1. ZnTlLiSe2 [C2/m, #12]: r2SCAN shifted to the HSE06 gap refractive index at 589 nm for light polarized at 4° to a 2.80, refractive index along the b axis at 589 nm 2.86, refractive index at 589 nm nearly normal to the ab plane 3.06
2. Pd2Cu3Ag [P4/mmm]: r2SCAN formation energy per atom -0.1 eV atom⁻¹
3. Ru3Ba4O10 [Cmce, #64]: r2SCAN shifted to the HSE06 gap calculated optical absorption onset relative to E_g 0.00 eV, direct optical absorption onset E_onset at 10 μm⁻¹ 1.63 eV, optical absorption coefficient for vertical transitions at a wavelength of 589 nm 45 per μm, ideal solar cell efficiency for a 0.5 μm thick absorber with direct absorption only 30.5 %
4. NaCrC2O6 [R-3, #148]: HSE06 calculated min. direct gap 4.88 eV